Task: estimate the r2SCAN+SOC result for a neutral Vac$_\text{Cu}$ center in CuRhIrSi [F$\bar{4}$3m] (32-atom simulation cell, with respect to the elemental phases).
Answer: ΔE$_{f}$ -0.1 eV

Task: estimate the SCAN result for a neutral Sc$_\text{Ir}$ center in In$_{3}$Ir$_{2}$Sc$_{3}$ [P$\bar{6}$2m] (24-atom simulation cell, with respect to the elemental phases) (remark: doubtful: it includes the strain energy of another functional's geometry).
Answer: ΔE$_{f}$ 1.9 eV

Q: What does PBEsol give for a neutral Vac$_\text{Ga}$ center (next to 2 Ga and 8 Ti) in Ga$_{3}$Ti$_{5}$ [C2/c] (Ga-rich environment, 32 atoms per supercell) (remark: doubtful: it relaxed to a cell whose proportions differ from the given one's by over 8%)?
A: The ΔE$_{f}$ is 2.9 eV.

Task: estimate the PET-OMat-S+D3(BJ) (machine-learned potential) result for a neutral Vac$_\text{Ca}$ center in CaI$_{2}$ [R$\bar{3}$m] (I-rich environment, 36 atoms per supercell).
Answer: ΔE$_{f}$ 0.7 eV

Task: estimate the PBEsol result for a neutral Sn$_\text{i}$ center in Sn$_{2}$SiGe$_{2}$ [P1] (30-atom simulation cell, with respect to the elemental phases).
Answer: ΔE$_{f}$ 2.3 eV

Q: What does PBEsol give for a neutral Vac$_\text{Au}$ center in ZnAu$_{2}$Ni [P4/mmm] (32-atom simulation cell, with respect to the elemental phases)?
A: The ΔE$_{f}$ is 1.3 eV.

Task: estimate the PET-OMAD-S+D3(BJ) (machine-learned potential) result for a neutral Vac$_\text{Ba}$ center in BaSb$_{2}$P [C2/m] (32-atom simulation cell, with respect to the elemental phases).
Answer: ΔE$_{f}$ 3.8 eV

Task: estimate the PBEsol result for a neutral Vac$_\text{O}$ center (site 2 of 3) in AgGeAsO$_{5}$ [C2/c] (32-atom simulation cell, with respect to the elemental phases).
Answer: ΔE$_{f}$ 1.8 eV

Q: What does r2SCAN+SOC give for a neutral Vac$_\text{Ga}$ center (14-fold site) in Ga$_{3}$Rh$_{4}$Sc [R$\bar{3}$m] (32-atom simulation cell, with respect to the elemental phases) (remark: doubtful: it includes the strain energy of another functional's geometry)?
A: The ΔE$_{f}$ is 2.1 eV.

Task: estimate the HSE06 result for a neutral O interstitial in Zr3TiMoC5 [Cm] (30-atom cell, from the pure elements) (remark: doubtful: it includes the strain energy of another functional's geometry).
Answer: ΔE$_{f}$ 0.9 eV

Task: estimate the PBEsol result for a neutral S vacancy (site 1 of 3) in a sheet of Hf2S3Te (36-atom cell, from the pure elements).
Answer: ΔE$_{f}$ 3.6 eV

Q: What does PBEsol+D3(BJ) give for a neutral Vac$_\text{Bi}$ center in Bi$_{2}$YbO$_{4}$I [P4/mmm] (32-atom simulation cell, with respect to the elemental phases) (remark: doubtful: it includes the strain energy of another functional's geometry)?
A: The ΔE$_{f}$ is 7.8 eV.

Q: What does SevenNet-0 (machine-learned potential) give for a neutral Al$_\text{In}$ center (site 1 of 3) in Al$_{2}$GaIn$_{3}$As$_{6}$ [Cm] (36-atom simulation cell, with respect to the elemental phases)?
A: The ΔE$_{f}$ is -0.6 eV.

Task: estimate the r2SCAN result for a neutral Vac$_\text{Sc}$ center (16-fold site) in Zn$_{2}$Cu$_{7}$Sc$_{3}$ [C2/m] (36-atom simulation cell, with respect to the elemental phases).
Answer: ΔE$_{f}$ 2.3 eV

Q: What does HSE06 give for a neutral Ga$_\text{Sc}$ center in GaSc$_{3}$O [Pm$\bar{3}$m] (40-atom simulation cell, with respect to the elemental phases) (remark: doubtful: it includes the strain energy of another functional's geometry)?
A: The ΔE$_{f}$ is 1.8 eV.

Q: What does optB88-vdW give for a neutral F$_\text{i}$ center in Pb$_{8}$S$_{3}$Se$_{3}$Te$_{2}$ [Pm] (32-atom simulation cell, with respect to the elemental phases) (remark: doubtful: it includes the strain energy of another functional's geometry)?
A: The ΔE$_{f}$ is -2.2 eV.

Task: estimate the HSE06 result for a neutral Vac$_\text{Ni}$ center in BiNi$_{2}$Sc$_{5}$ [I4/mcm] (32-atom simulation cell, with respect to the elemental phases) (remark: doubtful: it includes the strain energy of another functional's geometry).
Answer: ΔE$_{f}$ 1.8 eV

Q: What does SevenNet-0 (machine-learned potential) give for a neutral N$_\text{i}$ center in Mg$_{14}$SiSb [P$\bar{6}$m2] (32-atom simulation cell, with respect to the elemental phases)?
A: The ΔE$_{f}$ is -1.4 eV.

Q: What does r2SCAN+SOC give for a neutral Au-on-Al antisite in Hf3PdNiAuAl3 [P3] (27-atom cell, from the pure elements) (remark: doubtful: it includes the strain energy of another functional's geometry)?
A: The ΔE$_{f}$ is 0.4 eV.

Task: estimate the PBEsol result for a neutral Vac$_\text{Pb}$ center in PbK$_{2}$SeTe [P2$_{1}$/m] (40-atom simulation cell, with respect to the elemental phases).
Answer: ΔE$_{f}$ 2.5 eV

Task: estimate the r2SCAN result for a neutral Si$_\text{Ge}$ center (site 2 of 4) in SnGe$_{6}$Si [Amm2] (32-atom simulation cell, with respect to the elemental phases).
Answer: ΔE$_{f}$ 0.1 eV

Q: What does TM give for a neutral Nb vacancy in HfNbAu [P4/nmm] (24-atom cell, from the pure elements) (remark: doubtful: it includes the strain energy of another functional's geometry)?
A: The ΔE$_{f}$ is 3.2 eV.

Task: estimate the PBEsol result for a neutral Ta$_\text{Co}$ center (next to 8 Co, 1 Nb and 3 Ta) in Co$_{12}$NbTa$_{3}$ [P$\bar{6}$m2] (48-atom simulation cell, with respect to the elemental phases) (remark: doubtful: the cells may be in different spin or electronic states, so their differences needn't come from the stated change).
Answer: ΔE$_{f}$ 1.3 eV

Q: What does PBEsol give for a neutral Y$_\text{La}$ center in Bi$_{2}$YLa [R$\bar{3}$m] (28-atom simulation cell, with respect to the elemental phases)?
A: The ΔE$_{f}$ is 0.3 eV.